Calculated properties

CuSnGeO5 in No. 15 by vdW-DF-cx (remark: doubtful: the gap is so narrow that the bands may be inverted) -> directionally averaged hole effective mass (harmonic mean) 2.540 m_0
ordered Cs0.5K0.5ZnAs in No. 164 by PBEsol+D3 -> directionally averaged hole effective mass (harmonic mean) 0.091 m_0